Relaxed structures from a DFT study of an O vacancy near the interface of HfO2 on GaN(0001)

They can include metastable forms and reference structures, such as a clean host or a free molecule. Learned potentials proposed many of the starting structures, and made any amorphous part.

A periodic cell (Ga75H4Hf36N75O72, charge +2), relaxed in HSE06:
262
Lattice="11.4785 0 0 -0.4415 11.47 0 0.3635 -0.1144 23.3649" pbc="T T T"
N 8.9 2.631 0.045
N 6.717 0.435 0.064
N 0.573 1.665 0.103
N 5.755 3.448 0.055
N 2.537 4.042 0.123
N 10.91 4.768 0.136
N 10.261 7.897 0.097
N 0.977 10.296 0.095
N 4.837 6.436 0.176
N 1.828 7.07 0.229
N 6.993 8.644 0.205
N 4.141 9.367 0.22
N 3.643 1.028 0.306
N 7.99 5.664 0.284
N 9.328 10.963 0.297
Ga 0.545 8.474 0.748
Ga 8.819 9.109 0.712
Ga 8.479 0.876 0.793
Ga 5.381 1.669 0.827
Ga 10.678 2.95 0.777
Ga 7.534 3.816 0.79
Ga 4.343 4.609 0.754
Ga 1.21 5.296 0.835
Ga 2.779 10.642 0.759
Ga 2.233 2.255 0.891
Ga 9.803 6.147 0.859
Ga 5.836 10.099 0.851
Ga -0.342 11.452 0.949
Ga 6.627 6.879 0.985
Ga 3.52 7.649 0.987
N 8.464 0.781 2.746
N 4.434 4.595 2.735
N 0.507 8.42 2.73
N 8.88 9.155 2.713
N 2.729 10.692 2.745
N 5.373 1.561 2.764
N 2.264 2.278 2.817
N 10.669 3.022 2.761
N 7.565 3.832 2.756
N 1.339 5.336 2.784
N 9.767 6.124 2.797
N 5.82 9.991 2.793
N -0.375 11.449 2.848
N 6.656 6.872 2.873
N 3.57 7.645 2.881
Ga 6.705 0.294 3.419
Ga 3.608 1.002 3.401
Ga 8.9 2.553 3.409
Ga 5.789 3.346 3.399
Ga 2.685 4.076 3.419
Ga 11.071 4.812 3.427
Ga 8.013 5.599 3.45
Ga 1.78 7.121 3.435
Ga 10.218 7.918 3.399
Ga 7.133 8.686 3.421
Ga 4.053 9.449 3.429
Ga 0.977 10.173 3.425
Ga 9.314 10.931 3.4
Ga 0.498 1.774 3.456
Ga 4.883 6.347 3.463
N 6.707 0.243 5.362
N 3.609 0.993 5.354
N 0.507 1.767 5.398
N 8.908 2.533 5.373
N 5.807 3.31 5.352
N 2.71 4.063 5.375
N 11.098 4.818 5.386
N 8.018 5.593 5.395
N 4.916 6.35 5.399
N 1.816 7.11 5.39
N 10.224 7.888 5.363
N 7.139 8.649 5.372
N 4.053 9.409 5.378
N 0.962 10.164 5.378
N 9.337 10.927 5.355
Ga 11.546 -0.03 5.993
Ga 8.473 0.738 5.999
Ga 5.378 1.512 5.973
Ga 2.286 2.267 5.994
Ga 10.669 3.043 6.036
Ga 7.576 3.802 6.002
Ga 4.478 4.567 6.011
Ga 1.384 5.327 6.03
Ga 9.789 6.106 6.018
Ga 6.684 6.87 6.021
Ga 3.589 7.626 6.016
Ga 0.501 8.385 6.029
Ga 8.901 9.151 6.021
Ga 5.818 9.922 6.001
Ga 2.729 10.679 6.003
N 11.56 -0.031 7.948
N 5.399 1.48 7.916
N 2.303 2.248 7.948
N 8.489 0.709 7.955
N 10.693 3.038 8.012
N 7.589 3.784 7.959
N 4.496 4.552 7.956
N 1.405 5.312 8.001
N 9.798 6.089 7.982
N 6.686 6.855 7.983
N 3.6 7.602 7.979
N 0.507 8.366 7.992
N 8.91 9.138 7.98
N 5.822 9.892 7.951
N 2.736 10.657 7.953
Ga 3.643 0.972 8.548
Ga 6.712 0.198 8.561
Ga 0.549 1.733 8.592
Ga 8.911 2.493 8.559
Ga 5.808 3.258 8.551
Ga 2.746 4.024 8.584
Ga 8.024 5.583 8.577
Ga 4.92 6.327 8.623
Ga 1.843 7.101 8.624
Ga 10.214 7.866 8.648
Ga 7.146 8.639 8.628
Ga 4.064 9.383 8.592
Ga 0.96 10.165 8.568
Ga 9.378 10.909 8.618
Ga 11.119 4.839 8.651
N 6.738 0.161 10.508
N 3.688 0.947 10.488
N 8.918 2.467 10.53
N 5.812 3.221 10.49
N 2.787 3.978 10.537
N 8.015 5.563 10.529
N 0.964 10.164 10.512
N 0.584 1.735 10.579
N 4.902 6.301 10.605
N 1.836 7.087 10.615
N 10.212 7.855 10.615
N 7.146 8.631 10.588
N 4.065 9.369 10.552
N 9.417 10.904 10.585
N 11.142 4.845 10.672
Ga 10.695 3.017 11.045
Ga 7.564 3.763 10.999
Ga 8.486 0.649 11.098
Ga 2.397 2.194 11.124
Ga 6.698 6.846 11.144
Ga 0.498 8.408 11.116
Ga 2.738 10.654 11.083
Ga 11.608 -0.051 11.248
Ga 5.451 1.44 11.156
Ga 4.532 4.484 11.218
Ga 1.516 5.249 11.186
Ga 3.603 7.619 11.228
Ga 5.808 9.894 11.223
Ga 9.728 6.097 11.306
Ga 8.905 9.137 11.329
O 10.592 2.806 12.907
O 7.492 3.654 12.857
H 8.871 9.261 12.888
O 2.601 10.833 12.909
O 8.377 0.599 13.017
O 5.539 1.125 12.986
O 2.559 2.057 13.033
O 2.201 5.289 12.972
O 6.474 6.789 13.008
O 0.67 8.563 13.005
O 0.417 0.056 13.134
O 4.807 4.16 13.071
O 9.272 6.229 13.097
O 3.481 7.852 13.127
O 5.728 9.851 13.106
Hf 8.789 2.453 13.834
Hf 0.688 1.978 13.938
Hf 1.606 6.984 13.889
Hf 3.978 0.763 14.056
Hf 6.519 5.028 14.106
Hf 5.258 7.99 14.2
Hf 1.192 10.121 14.304
Hf 6.892 11.057 14.449
Hf 3.519 4.353 14.626
O 11.452 5.961 14.714
O 4.796 6.058 14.703
O 1.531 3.564 14.892
O 8.757 4.121 14.997
Hf 9.438 6.133 15.013
O 6.967 8.997 14.998
O 10.344 1.886 15.286
O 2.883 10.678 15.34
O 7.657 1.714 15.424
O 5.631 0.229 15.517
O 1.368 0.946 15.521
O 3.923 2.286 15.521
O 2.451 5.974 15.486
O 1.478 8.275 15.502
O 7.394 6.208 15.691
O 11.249 10.079 15.725
O 5.777 3.998 15.775
O 8.594 10.871 15.797
O 4.293 8.464 16.061
Hf 0.754 4.854 16.29
O 9.717 7.827 16.297
Hf 11.097 0.336 16.627
Hf 8.129 9.186 16.607
Hf 5.975 2.071 16.668
Hf 9.374 3.032 16.804
O 10.027 5.045 16.82
Hf 4.233 10.405 16.882
Hf 3.044 7.19 17.002
Hf 2.485 2.09 17.134
O 2.635 4.214 17.093
Hf 0.044 8.58 17.147
O 6.308 9.92 17.231
O 11.587 3.216 17.25
Hf 6.609 5.249 17.367
O 4.717 5.95 17.387
O 7.482 3.366 17.521
O 0.572 6.49 17.524
O 3.537 0.414 17.811
O 2.021 8.851 17.913
O 0.999 0.983 18.006
O 9.872 1.447 17.983
O 10.505 10.211 18.025
O 4.338 2.686 18.231
O 6.081 0.717 18.251
O 8.17 6.311 18.469
Hf 10.227 5.914 18.646
O 8.19 9.28 18.745
Hf 3.757 4.665 18.814
O 4.441 9.727 18.851
O 2.97 6.619 19.024
O 10.605 7.832 19.148
Hf 11.478 2.342 19.193
Hf 6.416 10.394 19.206
O 5.817 4.734 19.258
O 1.907 3.245 19.356
O 10.168 4.028 19.424
Hf 4.377 0.975 19.678
Hf 2.848 8.881 19.763
Hf 9.74 10.437 19.881
Hf 8.016 7.551 20.115
O 8.405 0.065 20.336
O 11.345 0.604 20.367
O 6.467 8.78 20.509
O 2.519 10.713 20.458
O 5.817 -0.059 20.749
O 5.617 2.363 20.74
O 3.797 4.655 20.948
O 9.725 6.136 20.871
O 1.468 7.914 20.963
O 2.834 1.578 21.11
O 4.039 7.85 21.078
O 9.152 8.829 21.141
O 11.324 9.838 21.06
O 11.478 2.912 21.24
O 7.984 3.43 21.182
Hf 6.132 4.291 21.183
O 1.16 5.283 21.174
O 6.847 6.34 21.292
Hf 10.969 7.84 21.327
Hf 7.197 1.245 21.467
Hf 1.979 3.414 21.481
Hf 1.467 -0.035 21.574
Hf 9.951 4.097 21.588
Hf 2.682 6.412 21.59
Hf 5.689 7.994 22.193
H 9.749 10.872 22.649
H 3.973 1.017 22.658
H 8.184 5.785 22.669

A periodic cell (Ga75H4Hf36N75O72, charge +1, net moment 1 μB), relaxed in HSE06:
262
Lattice="11.4785 0 0 -0.4415 11.47 0 0.3635 -0.1144 23.3649" pbc="T T T"
N 6.717 0.447 0.074
N 0.582 1.668 0.131
N 8.913 2.638 0.068
N 5.754 3.442 0.073
N 10.255 7.9 0.099
N 0.988 10.297 0.104
N 2.548 4.032 0.152
N 10.934 4.764 0.154
N 4.858 6.435 0.165
N 1.834 7.07 0.197
N 6.997 8.657 0.211
N 4.152 9.374 0.219
N 3.649 1.027 0.324
N 7.994 5.669 0.277
N 9.33 10.968 0.31
Ga 0.55 8.472 0.724
Ga 8.82 9.112 0.717
Ga 8.479 0.881 0.79
Ga 5.382 1.67 0.84
Ga 10.693 2.955 0.797
Ga 7.531 3.823 0.788
Ga 4.348 4.616 0.752
Ga 1.227 5.305 0.828
Ga 9.811 6.145 0.846
Ga 5.837 10.105 0.847
Ga 2.788 10.641 0.759
Ga 2.244 2.252 0.912
Ga 6.628 6.888 0.973
Ga 3.531 7.651 0.951
Ga -0.335 11.45 0.954
N 8.463 0.789 2.749
N 4.436 4.605 2.738
N 0.506 8.426 2.719
N 8.88 9.165 2.718
N 2.729 10.699 2.749
N 5.373 1.569 2.778
N 2.264 2.284 2.837
N 10.669 3.029 2.776
N 7.566 3.842 2.757
N 1.342 5.348 2.784
N 9.766 6.131 2.792
N 5.821 10.001 2.795
N 6.658 6.883 2.866
N 3.57 7.653 2.859
N -0.376 11.455 2.855
Ga 6.705 0.301 3.42
Ga 3.609 1.007 3.405
Ga 8.897 2.562 3.408
Ga 5.789 3.358 3.397
Ga 2.686 4.088 3.414
Ga 11.071 4.824 3.42
Ga 8.012 5.611 3.442
Ga 1.783 7.134 3.42
Ga 10.218 7.925 3.39
Ga 7.13 8.695 3.415
Ga 4.053 9.453 3.417
Ga 0.976 10.177 3.418
Ga 9.312 10.941 3.4
Ga 0.496 1.779 3.46
Ga 4.883 6.361 3.45
N 6.702 0.255 5.363
N 3.605 1.005 5.356
N 0.498 1.779 5.4
N 8.9 2.544 5.372
N 5.804 3.323 5.351
N 2.705 4.08 5.372
N 11.089 4.832 5.383
N 8.011 5.607 5.389
N 4.911 6.368 5.391
N 1.811 7.127 5.379
N 10.216 7.902 5.359
N 7.133 8.665 5.37
N 4.048 9.423 5.37
N 0.954 10.177 5.374
N 9.329 10.942 5.357
Ga 11.537 -0.017 5.991
Ga 8.465 0.752 6.003
Ga 5.374 1.525 5.968
Ga 2.278 2.282 5.982
Ga 10.66 3.057 6.033
Ga 7.573 3.818 5.997
Ga 4.476 4.585 5.998
Ga 1.375 5.345 6.015
Ga 9.78 6.121 6.015
Ga 6.68 6.886 6.014
Ga 3.582 7.643 6.006
Ga 0.493 8.399 6.019
Ga 8.893 9.165 6.019
Ga 5.811 9.936 6
Ga 2.723 10.691 5.996
N 11.543 -0.012 7.946
N 5.39 1.497 7.907
N 2.288 2.27 7.931
N 4.494 4.574 7.942
N 2.723 10.677 7.944
N 8.473 0.727 7.958
N 10.677 3.053 8.008
N 7.587 3.802 7.951
N 1.386 5.335 7.985
N 9.78 6.107 7.979
N 6.68 6.876 7.975
N 3.585 7.627 7.97
N 0.49 8.385 7.98
N 8.896 9.158 7.979
N 5.809 9.912 7.951
Ga 3.629 0.998 8.532
Ga 5.809 3.274 8.536
Ga 2.735 4.05 8.548
Ga 6.698 0.217 8.573
Ga 0.538 1.753 8.587
Ga 8.898 2.508 8.57
Ga 11.099 4.853 8.64
Ga 8.007 5.598 8.584
Ga 4.912 6.355 8.602
Ga 1.825 7.123 8.609
Ga 10.199 7.885 8.645
Ga 7.131 8.66 8.633
Ga 4.05 9.408 8.591
Ga 0.946 10.184 8.556
Ga 9.359 10.93 8.623
N 6.713 0.188 10.52
N 3.663 0.989 10.46
N 8.903 2.479 10.543
N 5.817 3.238 10.466
N 2.777 4.025 10.489
N 7.988 5.579 10.536
N 0.944 10.186 10.492
N 0.575 1.759 10.57
N 4.89 6.343 10.576
N 1.81 7.108 10.6
N 10.193 7.875 10.61
N 7.124 8.659 10.591
N 4.039 9.402 10.552
N 9.388 10.926 10.588
N 11.114 4.857 10.657
Ga 7.554 3.775 11.035
Ga 8.457 0.665 11.133
Ga 2.388 2.249 11.104
Ga 10.681 3.028 11.057
Ga 4.538 4.516 11.134
Ga 1.483 5.268 11.135
Ga 0.477 8.438 11.114
Ga 2.714 10.702 11.069
Ga 11.587 -0.034 11.231
Ga 5.415 1.471 11.161
Ga 6.677 6.876 11.157
Ga 3.577 7.644 11.2
Ga 5.782 9.924 11.247
Ga 9.705 6.116 11.303
Ga 8.885 9.156 11.332
O 10.601 2.798 12.914
O 7.509 3.647 12.9
O 2.106 5.25 12.95
H 8.848 9.268 12.891
O 2.518 10.977 12.864
O 5.429 1.191 12.972
O 2.551 2.301 13.001
O 4.83 4.2 12.967
O 6.43 6.835 13.012
O 0.65 8.603 12.99
O 0.352 0.055 13.107
O 8.333 0.603 13.061
O 9.244 6.236 13.083
O 3.422 7.835 13.097
O 5.682 9.887 13.118
Hf 0.718 1.914 13.916
Hf 8.82 2.453 13.877
Hf 1.543 7.015 13.888
Hf 3.943 0.773 14.135
Hf 6.479 5.048 14.113
Hf 5.165 7.978 14.204
Hf 1.228 10.166 14.321
Hf 3.38 4.334 14.362
Hf 6.871 11.041 14.521
O 11.434 5.949 14.666
O 4.739 5.995 14.652
O 8.865 4.107 15.028
Hf 9.423 6.168 15.012
O 6.834 8.993 14.994
O 1.518 3.405 15.093
O 1.824 0.803 15.188
O 3.068 10.453 15.188
O 10.455 1.834 15.322
O 4.017 2.439 15.441
O 2.421 5.909 15.421
O 7.744 1.703 15.5
O 1.442 8.263 15.475
O 5.621 0.288 15.552
O 7.413 6.305 15.668
O 5.989 4.04 15.806
O 11.312 10.136 15.767
O 8.548 10.718 15.874
O 4.279 8.334 16.12
O 9.729 7.895 16.243
Hf 0.707 4.876 16.28
Hf 7.956 8.951 16.628
Hf 10.849 0.233 16.663
Hf 6.04 2.137 16.707
O 10.002 5.19 16.815
Hf 9.362 3.1 16.861
Hf 4.213 10.327 16.861
Hf 2.56 2.133 16.961
Hf 2.988 7.064 17.029
O 2.492 4.245 17.234
Hf 0.043 8.58 17.159
O 6.238 9.979 17.22
O 11.4 3.45 17.436
Hf 6.616 5.354 17.415
O 4.633 5.84 17.368
O 0.691 6.519 17.486
O 7.529 3.414 17.605
O 3.554 0.433 17.701
O 0.921 1.157 17.653
O 2.075 8.841 17.879
O 9.816 1.429 18
O 10.605 10.205 18.121
O 4.336 2.698 18.168
O 6.143 0.826 18.327
O 8.337 6.079 18.561
Hf 10.34 5.784 18.738
O 8.207 9.39 18.694
Hf 3.74 4.62 18.841
O 4.411 9.861 18.89
O 2.983 6.611 19.098
O 10.623 7.749 19.116
Hf 11.51 2.341 19.183
Hf 6.413 10.464 19.195
O 5.811 4.748 19.262
O 1.923 3.168 19.434
O 10.107 3.905 19.529
Hf 4.37 0.969 19.634
Hf 2.852 8.88 19.744
Hf 7.928 7.543 19.929
Hf 9.707 10.45 19.91
O 11.444 0.571 20.259
O 8.406 0.103 20.38
O 2.439 10.708 20.398
O 6.453 8.851 20.489
O 5.566 2.394 20.73
O 5.791 -0.028 20.762
O 9.825 6.049 20.93
O 1.422 7.931 20.926
O 3.817 4.658 20.98
O 9.099 8.762 21.039
O 1.179 5.238 21.133
O 4.025 7.894 21.103
O 2.868 1.545 21.163
O 7.938 3.408 21.223
Hf 6.101 4.313 21.18
O 6.837 6.383 21.238
O 11.221 9.86 21.182
O 11.489 2.852 21.278
Hf 10.911 7.827 21.313
Hf 7.158 1.283 21.473
Hf 1.97 3.373 21.523
Hf 2.663 6.416 21.523
Hf 1.465 -0.043 21.576
Hf 9.934 4.035 21.618
Hf 5.724 8.012 22.145
H 3.966 1.026 22.676
H 8.212 5.796 22.658
H 9.771 10.861 22.663

A periodic cell (Ga75H4Hf36N75O72), relaxed in HSE06:
262
Lattice="11.4785 0 0 -0.4415 11.47 0 0.3635 -0.1144 23.3649" pbc="T T T"
N 6.724 0.422 0.075
N 8.951 2.606 0.092
N 5.773 3.396 0.08
N 2.564 3.983 0.112
N 4.887 6.391 0.13
N 10.251 7.872 0.1
N 0.993 10.257 0.113
N 0.574 1.598 0.183
N 10.973 4.726 0.153
N 1.837 7.028 0.151
N 6.998 8.632 0.205
N 4.164 9.348 0.213
N 8.008 5.64 0.274
N 9.332 10.928 0.325
N 3.667 0.986 0.356
Ga 4.365 4.579 0.726
Ga 0.556 8.432 0.704
Ga 8.817 9.079 0.721
Ga 8.486 0.848 0.788
Ga 10.733 2.916 0.823
Ga 7.547 3.792 0.782
Ga 1.257 5.264 0.803
Ga 9.832 6.11 0.83
Ga 5.837 10.074 0.836
Ga 2.799 10.601 0.761
Ga 5.394 1.635 0.855
Ga 2.248 2.208 0.898
Ga 3.554 7.618 0.896
Ga 6.63 6.86 0.952
Ga -0.334 11.393 0.983
N 4.441 4.58 2.724
N 0.512 8.398 2.709
N 8.881 9.14 2.723
N 8.469 0.767 2.752
N 5.38 1.546 2.792
N 2.269 2.263 2.833
N 10.678 3.007 2.793
N 7.574 3.82 2.755
N 1.355 5.322 2.767
N 9.776 6.106 2.784
N 3.576 7.627 2.823
N 5.826 9.98 2.794
N 2.73 10.673 2.757
N 6.664 6.86 2.853
N -0.375 11.421 2.881
Ga 6.711 0.278 3.423
Ga 3.611 0.984 3.402
Ga 8.901 2.54 3.409
Ga 5.795 3.339 3.392
Ga 2.694 4.065 3.405
Ga 11.083 4.806 3.414
Ga 8.019 5.592 3.431
Ga 4.886 6.34 3.431
Ga 1.795 7.11 3.4
Ga 10.224 7.9 3.383
Ga 7.13 8.671 3.411
Ga 4.057 9.425 3.402
Ga 0.982 10.145 3.422
Ga 9.31 10.916 3.41
Ga 0.505 1.752 3.463
N 5.805 3.315 5.349
N 6.702 0.245 5.367
N 3.603 0.995 5.356
N 0.498 1.766 5.404
N 8.899 2.532 5.374
N 2.705 4.07 5.365
N 11.091 4.822 5.379
N 8.012 5.598 5.383
N 4.91 6.359 5.377
N 1.812 7.116 5.366
N 10.216 7.891 5.356
N 7.132 8.654 5.369
N 4.047 9.41 5.362
N 0.954 10.164 5.379
N 9.325 10.931 5.366
Ga 11.536 -0.029 5.996
Ga 8.462 0.743 6.011
Ga 5.373 1.517 5.968
Ga 2.277 2.273 5.981
Ga 10.659 3.047 6.033
Ga 7.574 3.809 5.996
Ga 4.475 4.577 5.99
Ga 1.376 5.336 6.009
Ga 9.78 6.111 6.011
Ga 6.678 6.876 6.007
Ga 3.581 7.634 5.998
Ga 0.493 8.387 6.016
Ga 8.891 9.155 6.021
Ga 5.809 9.926 5.999
Ga 2.723 10.681 5.993
N 5.383 1.5 7.909
N 2.279 2.276 7.928
N 7.584 3.804 7.949
N 4.488 4.578 7.934
N 2.716 10.682 7.942
N 11.535 -0.01 7.951
N 8.465 0.73 7.966
N 10.668 3.053 8.008
N 1.379 5.338 7.979
N 9.775 6.108 7.976
N 6.675 6.88 7.969
N 3.578 7.631 7.962
N 0.485 8.389 7.977
N 8.89 9.162 7.981
N 5.802 9.917 7.95
Ga 3.618 1.006 8.534
Ga 5.804 3.28 8.532
Ga 2.728 4.054 8.547
Ga 6.689 0.222 8.584
Ga 0.531 1.758 8.594
Ga 8.89 2.51 8.583
Ga 11.092 4.853 8.64
Ga 8.001 5.601 8.583
Ga 4.905 6.361 8.595
Ga 1.817 7.126 8.605
Ga 10.194 7.888 8.644
Ga 7.124 8.666 8.634
Ga 4.042 9.415 8.592
Ga 0.94 10.19 8.562
Ga 9.351 10.935 8.637
N 6.697 0.206 10.531
N 3.639 1.014 10.458
N 5.809 3.26 10.458
N 2.766 4.045 10.486
N 7.977 5.593 10.534
N 4.026 9.422 10.548
N 0.934 10.206 10.498
N 0.562 1.775 10.57
N 8.89 2.489 10.556
N 4.879 6.361 10.564
N 1.795 7.122 10.589
N 10.185 7.887 10.605
N 7.112 8.679 10.588
N 9.375 10.944 10.602
N 11.102 4.864 10.654
Ga 7.543 3.789 11.047
Ga 2.369 2.275 11.126
Ga 10.669 3.036 11.078
Ga 4.529 4.535 11.126
Ga 1.468 5.285 11.135
Ga 0.467 8.456 11.116
Ga 2.706 10.726 11.083
Ga 11.578 -0.012 11.249
Ga 8.438 0.675 11.169
Ga 5.392 1.496 11.158
Ga 6.666 6.897 11.152
Ga 3.562 7.661 11.185
Ga 9.697 6.128 11.299
Ga 8.875 9.168 11.336
Ga 5.768 9.943 11.266
O 10.588 2.811 12.932
O 7.498 3.681 12.911
O 2.065 5.275 12.949
H 8.849 9.265 12.893
O 2.507 11.037 12.867
O 5.354 1.289 12.958
O 2.5 2.407 13.018
O 4.823 4.245 12.958
O 6.412 6.883 12.998
O 0.635 8.636 12.988
O 0.334 0.098 13.121
O 8.305 0.623 13.096
O 9.249 6.25 13.076
O 3.388 7.858 13.072
O 5.638 9.916 13.122
Hf 8.798 2.481 13.9
Hf 1.537 7.056 13.888
Hf 0.7 1.943 13.982
Hf 6.458 5.101 14.109
Hf 3.931 0.823 14.178
Hf 5.134 8.036 14.18
Hf 3.353 4.351 14.342
Hf 1.228 10.214 14.33
O 4.72 6.029 14.637
Hf 6.906 11.055 14.63
O 11.438 5.985 14.682
O 8.864 4.148 15.046
Hf 9.438 6.2 15.011
O 6.808 8.997 14.962
O 1.891 0.822 15.141
O 1.495 3.418 15.199
O 3.08 10.456 15.174
O 10.443 1.866 15.358
O 2.419 5.93 15.418
O 7.753 1.722 15.518
O 3.999 2.53 15.464
O 1.427 8.295 15.47
O 5.596 0.357 15.558
O 7.44 6.449 15.679
O 6.05 4.112 15.798
O 11.323 10.189 15.785
O 8.515 10.708 15.893
O 4.27 8.369 16.101
O 9.714 7.944 16.217
Hf 0.708 4.951 16.323
Hf 10.668 0.169 16.665
Hf 6.022 2.218 16.709
Hf 7.792 8.691 16.657
O 9.989 5.253 16.832
Hf 9.361 3.144 16.889
Hf 4.192 10.374 16.862
Hf 2.99 7.106 17.022
Hf 2.524 2.205 17.053
Hf 0.007 8.6 17.149
O 6.215 10.014 17.162
O 2.47 4.364 17.336
O 4.691 5.906 17.36
O 0.828 1.22 17.532
Hf 6.697 5.46 17.453
O 0.723 6.592 17.506
O 7.545 3.426 17.602
O 11.382 3.63 17.621
O 3.533 0.501 17.712
O 2.071 8.876 17.866
O 9.793 1.455 18.022
O 4.425 2.794 18.126
O 10.637 10.203 18.168
O 6.115 0.848 18.306
O 8.212 9.483 18.634
Hf 3.848 4.714 18.807
Hf 10.397 5.62 18.84
O 8.402 5.824 18.762
O 4.399 9.859 18.866
O 3.056 6.69 19.092
O 10.442 7.64 19.127
Hf 6.394 10.496 19.148
Hf 11.512 2.258 19.183
O 2.082 2.779 19.316
O 5.879 4.813 19.256
Hf 4.357 1.075 19.617
O 10.066 3.738 19.635
Hf 7.94 7.568 19.709
Hf 2.848 8.901 19.73
Hf 9.659 10.443 19.93
O 11.399 0.549 20.299
O 8.373 0.119 20.39
O 6.442 8.861 20.413
O 2.354 10.696 20.372
O 5.748 0.012 20.73
O 5.574 2.452 20.692
O 1.339 5.121 20.819
O 3.9 4.673 20.949
O 1.362 7.878 20.866
O 9.054 8.754 21.002
O 10.043 5.899 21.05
O 4.005 7.912 21.134
Hf 6.165 4.364 21.17
O 6.885 6.419 21.183
O 11.188 9.849 21.219
O 2.953 1.477 21.291
O 11.65 2.834 21.287
O 7.943 3.38 21.273
Hf 10.846 7.819 21.3
Hf 2.118 3.331 21.429
Hf 2.649 6.419 21.449
Hf 7.122 1.293 21.472
Hf 1.44 -0.065 21.603
Hf 9.994 3.927 21.672
Hf 5.79 7.99 22.059
H 3.974 0.978 22.705
H 8.263 5.765 22.65
H 9.792 10.813 22.68
